First-principles data

We ran r²SCAN on Ga4GeSb2Se in I-4 and found that its incompressibility is 56 GPa.